According to DFT (r2SCAN), orthorhombic BCa3N3 (Cmcm) has a net magnetic moment μ of 0.00 Bohr magnetons per atom. At the DFT (r2SCAN) level, orthorhombic Al2BePr (Cmcm) (remark: 4f moments left out) shows a net magnetic moment μ of 0.00 Bohr magnetons per atom. According to r2SCAN+rVV10, rhombohedral In2MgSe4 (R-3m) has a net magnetic moment μ of 0.00 Bohr magnetons per atom. At the DFT (r2SCAN) level, rhombohedral Cu3Eu2Ir (R-3m) shows a net magnetic moment μ of 2.36 Bohr magnetons per atom. According to r2SCAN+rVV10, monoclinic Cr5O10Rb3 (Cm) (remark: the magnetic order is undecided) has a net magnetic moment μ of 0.72 Bohr magnetons per atom. At the DFT (r2SCAN) level, tetragonal Au5CdGd (I-4m2) shows a net magnetic moment μ of 1.04 Bohr magnetons per atom. At the hybrid DFT (HSE06) level, orthorhombic B2KNaO4 (Pmn2_1) shows a net magnetic moment μ of 0.00 Bohr magnetons per atom. At the DFT-PBE level, NdMgNi4 (F-43m) (remark: 4f moments left out) shows a net magnetic moment μ of 0.00 Bohr magnetons per atom. According to HSE06+D3, BiZnO2Cl (P4mm) has a net magnetic moment μ of 0.00 Bohr magnetons per atom. According to DFT (r2SCAN), orthorhombic AgO2Rb (Pmmm) has a net magnetic moment μ of 0.00 Bohr magnetons per atom. According to DFT (r2SCAN), LiPdPb (P63/mmc) has a net magnetic moment μ of 0.00 Bohr magnetons per atom. At the DFT (r2SCAN) level, rhombohedral Fe2O6TaV (R3) shows a net magnetic moment μ of 0.20 Bohr magnetons per atom. At the DFT (r2SCAN) level, hexagonal MnSbSc (P-62m) shows a net magnetic moment μ of 0.99 Bohr magnetons per atom. At the hybrid DFT (HSE06) level, NaAgF3 (Cc) shows a net magnetic moment μ of 0.00 Bohr magnetons per atom. According to hybrid DFT (HSE06), orthorhombic Cs2MoO4 has a net magnetic moment μ of 0.00 Bohr magnetons per atom. According to DFT (r2SCAN), CaRh4P3 (P4/mmm) has a net magnetic moment μ of 0.00 Bohr magnetons per atom. At the DFT-PBE level, orthorhombic AuRbTe (Pmma) shows a net magnetic moment μ of 0.00 Bohr magnetons per atom. At the DFT (r2SCAN) level, tetragonal BMn2Rh2 (P4/mmm) shows a net magnetic moment μ of 0.19 Bohr magnetons per atom. According to DFT (r2SCAN), rhombohedral GaS2Sc (R-3m) has a net magnetic moment μ of 0.00 Bohr magnetons per atom. According to r2SCAN+rVV10, rhombohedral CsF3Pb (R3c) has a net magnetic moment μ of 0.00 Bohr magnetons per atom. At the r2SCAN+U+rVV10 level, trigonal Br6TcV (P-31m) shows a net magnetic moment μ of 0.00 Bohr magnetons per atom. At the DFT-PBE level, ZrNiAl-type AlPdY shows a net magnetic moment μ of 0.00 Bohr magnetons per atom. At the r2SCAN+U level, tetragonal CoK2O4Zr (I-4) shows a net magnetic moment μ of 0.00 Bohr magnetons per atom. At the DFT (r2SCAN) level, tetragonal HfKO6Re (P4/nmm) shows a net magnetic moment μ of 0.00 Bohr magnetons per atom.